DFT results

At the r²SCAN+rVV10 level, MgTe (R-3m) shows an average Bader volume of Mg of 7.4 Å³ and an average Bader volume of Te of 60.9 Å³.
At the r2SCAN level, CsPt(PO4)2 (R-3) shows an average Bader volume of Cs of 37.4 Å³, an average Bader volume of Pt of 11.5 Å³, an average Bader volume of P of 2.9 Å³ and an average Bader volume of O of 15.3 Å³.
According to r2SCAN, orthorhombic ordered W₀.₅Mo₀.₅Co₃ (Pmm2, orthorhombic) has an average Bader volume of W of 13.8 Å³, an average Bader volume of Mo of 13.1 Å³ and an average Bader volume of Co of 11.0 Å³.
According to r²SCAN+U, monoclinic Mn₂Ti₃O₈ (C2/m, monoclinic) has an average Bader volume of Mn of 11.0 Å³, an average Bader volume of Ti of 6.8 Å³ and an average Bader volume of O of 13.2 Å³.
At the r2SCAN level, tetragonal MgTi₂W (P4/mmm, tetragonal) shows an average Bader volume of Mg of 8.2 Å³, an average Bader volume of Ti of 15.2 Å³ and an average Bader volume of W of 29.3 Å³.
At the r²SCAN+rVV10 level, monoclinic CoPtTe₄ (C2/m, monoclinic) shows an average Bader volume of Co of 12.4 Å³, an average Bader volume of Pt of 20.8 Å³ and an average Bader volume of Te of 27.4 Å³.
At the r2SCAN level, tetragonal La₂ScSi₂ (P4/mbm, tetragonal) shows an average Bader volume of La of 24.8 Å³, an average Bader volume of Sc of 19.8 Å³ and an average Bader volume of Si of 29.3 Å³.
At the r2SCAN level, hexagonal Ti₄SnP₂S (P6̄m2, hexagonal) shows an average Bader volume of Ti of 10.3 Å³, an average Bader volume of Sn of 28.7 Å³, an average Bader volume of P of 21.2 Å³ and an average Bader volume of S of 21.6 Å³.